With DFT-r2SCAN, we obtain for CuZrTiSe₄ (No. 74) a saturation magnetization of 0.071 T and a spin polarization at the Fermi level of 81 %.
With DFT-r2SCAN, we obtain for SrPd₂Al₈ (No. 12) a theoretical VBM–CBM gap of 0.00 eV.
With DFT-r2SCAN, we obtain for Ca8Mg2Ga (C2/m) a fractional change in magnetic moment per fractional change in volume of 2.55 and a bulk modulus of elasticity of 22.6 GPa.
With DFT-r2SCAN, we obtain for Ba₂SeO₅ (No. 107) a ΔE_f of -2.07 eV atom⁻¹.